Simulation summary

At the DFT (LDA) level, Sc2InGaN4 (Cmmm) shows a formation energy of -1.2 eV/atom.
According to PET-OMat-S (machine-learned potential), monoclinic Pd₅Sn (#12) ((010) in-plane biaxial strain of +1.5%) (remark: without LO-TO splitting) has a highest zone-center phonon frequency of 192 cm-1.
According to MACE-MPA-0 (machine-learned potential), LaAlSn (P-6m2) has a formation energy of -0.6 eV/atom.
At the DFT (LDA) level, Ir3In (Pm-3m) (on the lattice of Pt3In) (remark: doubtful) shows a mean Fermi velocity of 3.050 10⁵ m/s.